DD-RSH-CAM gives an As_i center in alpha-aluminium fluoride (remark: this charge state isn't settled) a shortest As–F separation, defect charge +3 of 1.87 Å, a shortest As–F separation, defect charge +2 of 2.11 Å, a shortest As–F separation, defect charge +1 of 2.17 Å, a shortest As–F separation, defect charge 0 of 1.73 Å and a shortest As–F separation, defect charge -1 of 1.84 Å.
DD-RSH-CAM gives an As_F center in α-calcium fluoride a shortest As–F separation, defect charge +6 of 1.68 Å, a displacement of As from the lattice site in charge state +6 of 0.00 Å, a shortest As–F separation, defect charge +4 of 1.76 Å, a displacement of As from the lattice site in charge state +4 of 1.79 Å, a shortest As–F separation, defect charge +3 of 1.79 Å and a displacement of As from the lattice site in charge state +3 of 1.93 Å.